Calculated properties

crystal	space group	case	functional	remark	result
ZnInGaO4	R3m	Cd on In's site, with the pure elements as reservoirs	HSE	not checked against measurements	formation energy (E<sub>F</sub> = E<sub>g</sub>/2) 2.71 eV; defect charge state q (E<sub>F</sub> at midgap) -1 e; defect formation energy of the +1 charge state for E<sub>F</sub> at the valence band edge 3.23 eV; defect formation energy of the 0 charge state for E<sub>F</sub> at the valence band edge 3.56 eV; defect formation energy of the -1 charge state for E<sub>F</sub> at the valence band edge 4.23 eV
rutile SnO<sub>2</sub>	P4<sub>2</sub>/mnm, tetragonal	Mo<sub>i</sub> center, atoms exchanged with reservoirs of the pure elements	r2SCAN with HSE06 band edges	a lower state may be missing; an unsure finite-size correction; not checked against measurements	formation energy (E<sub>F</sub> = E<sub>g</sub>/2) 0.17 eV; defect charge state q (E<sub>F</sub> at midgap) 3 e
3R-MoS<sub>2</sub>	-	O<sub>S</sub> center, 3a site, 3-fold coordinated by Mo, average neighbour distance 2.40 Å, with elemental reservoirs	rev-vdW-DF2 with HSE06 band edges	not checked against measurements	formation energy (E<sub>F</sub> = E<sub>g</sub>/2) -1.21 eV; defect charge state q (E<sub>F</sub> at midgap) 0.00 e
MgAl<sub>2</sub>O<sub>4</sub> spinel	Fd-3m, cubic	H<sub>O</sub> center, atoms exchanged with reservoirs of the pure elements	HSE	not checked against measurements	formation energy (E<sub>F</sub> = E<sub>g</sub>/2) 4.81 eV; defect charge state q (E<sub>F</sub> at midgap) 1 e; defect formation energy of the +1 charge state for E<sub>F</sub> at the valence band edge 1.22 eV
wurtzite GaN	-	P<sub>i</sub> center, atoms exchanged with reservoirs of the pure elements	rev-vdW-DF2 with HSE06 band edges	a lower state may be missing; not checked against measurements	formation energy (E<sub>F</sub> = E<sub>g</sub>/2) 6.43 eV; defect charge state q (E<sub>F</sub> at midgap) 1 e
trigonal Te	P3<sub>1</sub>21, trigonal	Zn<sub>i</sub> center, atoms exchanged with reservoirs of the pure elements	r2SCAN+rVV10 with HSE06 band edges	an unsure finite-size correction; a lower state may be missing; not checked against measurements	formation energy (E<sub>F</sub> = E<sub>g</sub>/2) 0.56 eV; defect charge state q (E<sub>F</sub> at midgap) 2 e
α-Ga2O3	R-3c	Nb on Ga's site, with the pure elements as reservoirs	r2SCAN with HSE06 band edges	not checked against measurements	formation energy (E<sub>F</sub> = E<sub>g</sub>/2) -3.08 eV; defect charge state q (E<sub>F</sub> at midgap) 2 e
alpha-TeO2	P41212	Nb on Te's site, with the pure elements as reservoirs	r2SCAN with HSE06 band edges	not checked against measurements	formation energy (E<sub>F</sub> = E<sub>g</sub>/2) -5.02 eV; defect charge state q (E<sub>F</sub> at midgap) 1 e
CuAu-I GaAlAs<sub>2</sub>	-	Ge<sub>Al</sub> center, ordered alloy, elemental reference states for all atomic chemical potentials	r2SCAN with HSE06 band edges	not checked against measurements	formation energy (E<sub>F</sub> = E<sub>g</sub>/2) 1.49 eV; defect charge state q (E<sub>F</sub> at midgap) 1 e
HfZrO4	P21	interstitial P, an ordered alloy, with the pure elements as reservoirs	r2SCAN with HSE06 band edges	a lower state may be missing; not checked against measurements	formation energy (E<sub>F</sub> = E<sub>g</sub>/2) 4.27 eV; defect charge state q (E<sub>F</sub> at midgap) 3 e
cubic Dy<sub>2</sub>O<sub>3</sub>	-	P<sub>O</sub> center, atoms exchanged with reservoirs of the pure elements	rev-vdW-DF2 with HSE06 band edges	the guest's 4f shell is frozen; not checked against measurements	formation energy (E<sub>F</sub> = E<sub>g</sub>/2) 6.62 eV; defect charge state q (E<sub>F</sub> at midgap) 1 e
cubic ZnTe	-	B<sub>Te</sub> center, atoms exchanged with reservoirs of the pure elements	HSE	not checked against measurements	formation energy (E<sub>F</sub> = E<sub>g</sub>/2) 4.85 eV; defect charge state q (E<sub>F</sub> at midgap) -2 e; defect formation energy of the -1 charge state for E<sub>F</sub> at the valence band edge 6.14 eV; defect formation energy of the -2 charge state for E<sub>F</sub> at the valence band edge 7.17 eV; defect formation energy of the -3 charge state for E<sub>F</sub> at the valence band edge 8.97 eV
B<sub>4</sub>C	Cm, monoclinic	Al<sub>i</sub> center, atoms exchanged with reservoirs of the pure elements	r2SCAN with HSE06 band edges	a lower state may be missing; not checked against measurements	formation energy (E<sub>F</sub> = E<sub>g</sub>/2) 5.73 eV; defect charge state q (E<sub>F</sub> at midgap) 1 e
zinc-blende AlAs	F-43m	H on As's site, with the pure elements as reservoirs	rev-vdW-DF2 with HSE06 band edges	not checked against measurements	formation energy (E<sub>F</sub> = E<sub>g</sub>/2) 3.27 eV; defect charge state q (E<sub>F</sub> at midgap) 0.00 e
polar orthorhombic ZrO<sub>2</sub>	-	Ar<sub>i</sub> center, atoms exchanged with reservoirs of the pure elements	HSE	a lower state may be missing; not checked against measurements	formation energy (E<sub>F</sub> = E<sub>g</sub>/2) 7.02 eV; defect charge state q (E<sub>F</sub> at midgap) 0.00 e; defect formation energy of the +4 charge state for E<sub>F</sub> at the valence band edge 2.24 eV; defect formation energy of the 0 charge state for E<sub>F</sub> at the valence band edge 7.02 eV; defect formation energy of the -1 charge state for E<sub>F</sub> at the valence band edge 11.72 eV; defect formation energy of the -2 charge state for E<sub>F</sub> at the valence band edge 16.58 eV
rhombohedral GeTe	-	Cr<sub>i</sub> center, atoms exchanged with reservoirs of the pure elements	r2SCAN+rVV10 with HSE06 band edges	a lower state may be missing; not checked against measurements	formation energy (E<sub>F</sub> = E<sub>g</sub>/2) 1.14 eV; defect charge state q (E<sub>F</sub> at midgap) 1 e